Simulation summary

| crystal | symmetry | theory | result |
|---|---|---|---|
| Ta3Mo5 | Im-3m | r²SCAN | bulk modulus 252 GPa |
| Ba3GaSb3 | Cmce | r2SCAN+rVV10 shifted to the HSE06 gap | computed onset above band gap 0.32 eV; onset of direct absorption at 10 per μm 1.62 eV; direct absorption at 589 nm 21 per μm; efficiency of an ideal solar cell 0.5 μm thick by direct absorption 17.5 % |
| SrN2 | I4/mmm | r²SCAN | states at the Fermi level per eV per atom of its element (Sr 4d) 0.015; states at the Fermi level per eV per atom of its element (N 2p) 0.048 |
| ZrCo4Zn8 | I4/mmm | r²SCAN | mean Bader charge (Zr) 1.59 e; mean Bader charge (Co) -0.30 e; mean Bader charge (Zn) -0.05 e |
| Co3Si | Fm-3m | r²SCAN | nearest neighbours (Co–Co) 2.40 Å; nearest neighbours (Co–Si) 2.40 Å |
| K2HgSnSe4 | I-42m | r2SCAN+rVV10 | field gradient Vzz (K) 1.58 ×10²¹ V/m²; field gradient's asymmetry (K) 0.49; quadrupole coupling size (K) 2.30 MHz; highest NQR line (K) 1.19 MHz; field gradient Vzz (Sn) -2.43 ×10²¹ V/m²; field gradient's asymmetry (Sn) 0.00 |
| Sc2Fe2GeSiB | Cm | r²SCAN | formation energy -0.49 eV/atom |
| Sr2AlO4 | I4/mmm | r²SCAN | magnetisation 0.13 T; spin polarisation at Fermi level -99 % |
| Yb2RhWO6 | C2/m | r2SCAN+U | volume 12.5 Å³/atom |
| YZrIrO6 | P-31c | r²SCAN | mean Bader charge (Y) 2.33 e; mean Bader charge (Zr) 2.66 e; mean Bader charge (Ir) 2.04 e; mean Bader charge (O) -1.17 e |
| Sr3AuSn3Bi2 | P-62m | r2SCAN+rVV10 | field gradient Vzz (Bi) -70.2 ×10²¹ V/m²; field gradient's asymmetry (Bi) 0.00; quadrupole coupling size (Bi) 716 MHz; highest NQR line (Bi) 119 MHz |
| YNiRh2Ga4 | R-3m | r²SCAN | electrons per atom (filled shells, Y 4d) 2.1; band centre from the Fermi level (filled shells, Y 4d) -2.18 eV; electrons per atom (filled shells, Ni 3d) 8.9; band centre from the Fermi level (filled shells, Ni 3d) -2.23 eV; electrons per atom (filled shells, Rh 4d) 8.4; band centre from the Fermi level (filled shells, Rh 4d) -2.91 eV |
| AmOI | P4/nmm | r2SCAN+rVV10 | mean Bader charge (Am) 1.97 e; mean Bader charge (O) -1.30 e; mean Bader charge (I) -0.67 e |
| MnAl | Pnma | r²SCAN | volume 14.0 Å³/atom |
| Ag3MgF6 | P2_1/c | r²SCAN | elastic constant (C11) 94.9 GPa; elastic constant (C12) 74.5 GPa; elastic constant (C13) 60.5 GPa; elastic constant (C22) 111 GPa; elastic constant (C23) 56.6 GPa; elastic constant (C33) 85.7 GPa |
| RbCuCrTe2S | P2_1/m | r2SCAN+rVV10 | field gradient Vzz (S) -4.42 ×10²¹ V/m²; field gradient's asymmetry (S) 0.16; quadrupole coupling size (S) 7.41 MHz; highest NQR line (S) 3.72 MHz |